Relaxed structures from a DFT study of Ga on Zr's site next to Y on Zr's site in ZrO2 (P21/c)

They can include metastable forms, forms that only their symmetry keeps from distorting, and reference structures, such as a clean host or a free molecule. Many lattices were held, and may come from another functional. Learned potentials proposed many of the starting structures, and made any amorphous part.

A supercell with the defect (1 Ga, 96 O, 1 Y and 46 Zr atoms, charge -2), relaxed in r2SCAN:
144
Lattice="-4.2917 -10.4497 -5.2508 4.2917 -10.4497 5.2508 -11.1685 5.2249 5.2802" pbc="T T T"
Zr -3.381 -10.278 -3.747
O -4.956 -9.114 -2.751
O -4.479 -6.578 -2.502
O -4.507 -11.769 -2.443
O -2.585 -4.421 -1.873
O -2.594 -14.768 -1.827
O -2.613 -9.571 -1.825
O -7.773 -9.532 -1.808
Zr -6.071 -10.669 -1.498
Zr -6.016 -5.413 -1.504
Zr -3.822 -13.288 -1.096
Zr -3.806 -8.069 -1.111
Zr -8.954 -8.04 -1.084
O -2.102 -17.386 -0.784
O -7.274 -12.161 -0.766
O -2.103 -12.169 -0.796
O -12.38 -6.956 -0.783
O -2.081 -6.972 -0.81
O -7.241 -6.92 -0.776
O -0.239 -19.79 -0.177
O -5.399 -14.397 -0.106
O -0.221 -14.424 -0.136
O -10.513 -9.179 -0.108
O -5.392 -9.169 -0.113
O -0.238 -9.185 -0.127
O -10.541 -3.967 -0.106
O -5.424 -3.964 -0.064
O -0.216 -3.989 -0.115
O -4.936 -11.721 0.148
O -10.05 -6.496 0.137
O -4.886 -6.492 0.13
O -3.053 -13.968 0.799
O -8.192 -8.72 0.825
O -3.052 -8.74 0.801
O -13.372 -3.525 0.813
O -8.215 -3.493 0.822
O -2.975 -3.515 0.856
Zr -1.341 -18.093 1.107
Zr -6.501 -12.852 1.127
Zr -1.336 -12.841 1.107
Zr -11.632 -7.632 1.118
Zr -6.471 -7.598 1.117
Zr -1.338 -7.607 1.105
Zr -11.648 -2.408 1.108
Zr -6.478 -2.391 1.111
Zr -1.292 -2.33 1.095
Zr -4.235 -15.462 1.536
Zr 0.912 -15.47 1.526
Zr -9.395 -10.231 1.54
Zr -4.265 -10.227 1.531
Zr 0.888 -10.221 1.513
Zr -9.398 -5.006 1.541
Zr -4.226 -4.956 1.516
Zr 0.914 -4.997 1.517
Zr -4.256 0.23 1.534
O -2.534 -16.598 1.843
O -2.592 -11.37 1.836
O -7.682 -11.336 1.843
O -7.677 -6.109 1.846
O -2.532 -6.123 1.837
O -7.69 -0.885 1.838
O -12.777 -6.111 1.861
O -2.555 -0.888 1.872
O -0.693 -14.359 2.455
O -5.812 -14.338 2.519
O -10.959 -9.113 2.525
O -5.832 -9.101 2.524
O -0.685 -9.078 2.503
O -10.968 -3.885 2.527
O -5.818 -3.869 2.54
O -0.631 -3.877 2.527
O -5.82 1.353 2.514
O -0.261 -11.701 2.668
O -5.345 -17.013 2.756
O -10.49 -11.793 2.773
O -5.361 -11.795 2.769
O -10.465 -6.573 2.769
O -5.349 -6.559 2.771
O -0.188 -6.555 2.751
O -10.49 -1.341 2.759
O -5.355 -1.334 2.77
O -8.623 -14.778 3.438
O -3.474 -14.781 3.438
O -3.496 -9.541 3.428
O 1.666 -9.524 3.393
O -8.629 -4.328 3.443
O -8.637 0.917 3.432
O -8.633 -9.563 3.454
O -3.483 -4.326 3.451
Zr -6.919 -15.904 3.743
Zr -1.783 -10.653 3.729
Zr -1.763 -5.437 3.733
Zr -12.066 -0.223 3.747
Zr -6.938 -0.201 3.74
Zr -12.063 -10.682 3.758
Zr -6.928 -10.683 3.764
Zr -12.061 -5.453 3.752
Zr -6.917 -5.444 3.754
Y 0.575 -13.174 4.131
Zr 0.484 -8.063 4.136
Zr -9.872 -13.338 4.171
Zr -4.676 -13.283 4.162
Zr -9.824 -8.059 4.174
Zr -4.696 -8.053 4.17
Zr -9.833 -2.826 4.169
Zr -4.69 -2.831 4.174
Zr -9.877 2.449 4.191
O -8.121 -12.197 4.454
O -2.973 -12.164 4.459
O 2.441 -12.019 4.497
O -8.107 -6.943 4.48
O -2.973 -6.931 4.464
O -8.118 -1.708 4.466
O -1.109 -9.143 5.124
O -6.254 -9.186 5.159
O -6.258 -3.963 5.159
O -10.935 -11.774 5.402
O -5.782 -11.728 5.39
O -0.679 -11.649 5.397
O -10.926 -6.508 5.377
O -5.784 -6.506 5.423
O -0.629 -6.477 5.379
O -10.92 -1.289 5.406
O -5.785 -1.27 5.396
O -10.687 3.77 5.623
O 1.231 -8.732 6.05
O -9.074 -8.718 6.087
O -3.906 -8.733 6.054
O -9.067 -3.496 6.052
O -3.93 -3.507 6.082
O -8.99 1.645 6.057
Zr -7.376 -7.582 6.428
Zr -2.197 -7.61 6.358
Zr -7.356 -2.393 6.382
Zr -5.114 -10.217 6.801
Zr -5.147 -5.016 6.827
O -8.529 -11.368 7.064
O -8.576 -6.097 7.103
O -3.409 -6.128 7.099
O -8.552 -0.918 7.123
O -6.681 -9.08 7.784
O -6.713 -3.867 7.778
O -6.262 -6.492 8.091
Ga -7.882 -5.331 8.885
